ordered Cd1.5Zn0.5BeS3 in I-42d / r2SCAN+rVV10 / D_calc: 4.27 g/cc / energy above the convex hull of competing phases: 27 meV/atom / cohesive energy per atom: 3.60 eV/atom
V2Ni3O8 in P4_332 / HSE06 (remark: the magnetic order is undecided) / total magnetic moment per atom: 0.08 μB per atom
Nb3In2HS6 in P-3c1 / r2SCAN+rVV10 / bulk modulus: 36 GPa
Sc3YO6 in Ia-3 / r2SCAN / average volume per atom: 12.6 Å3/atom